Computed values

With LAK on r²SCAN geometries, we obtain for an O atom (bonded to 2 Ga and 1 Zn; 3.37 Å from the defect) at an O vacancy (charge +2; the missing O was bonded to 2 In and 1 Zn; nearest metals In at 2.0 Å, In at 2.1 Å, Zn at 2.8 Å, Zn at 3.5 Å and Ga at 3.6 Å) in amorphous InGaZnO4 (remark: such values missed their lab check; a learned potential made the glass; includes a lasting rearrangement of the glass) a nuclear quadrupole coupling constant C_Q of ¹⁷O of 5.22 MHz.